Calculated properties

compound	system	method	remark	formation energy (E_F = E_g/2) [eV]
antimonselite (antimony triselenide)	F incorporated on the Se sublattice, site 4c at 0.37 0.25 0.55, in the growth that favours it most	r2SCAN+rVV10 with HSE06 band edges	further charges may be stable	0.51